bixbyite diindium trioxide, N at the O position (N_O), ground-state structure at each charge state q by HSE06 (remark: the supercell may bias an open shell's anisotropy; it may have changed its form; not checked against measurements) -> transition level above the valence band top at -2% biaxial strain in the (001) plane in the most favourable orientation (+2/0) 1.492 eV
c-elemental silicon, B–Ga defect pair (B_Si–Ga_Si), ground-state structure at each charge state q by HSE06 (remark: the spin is unsure; it may have changed its form) -> transition level above the valence band top at -2% biaxial strain in the (001) plane in the most favourable orientation (0/-1) 0.063 eV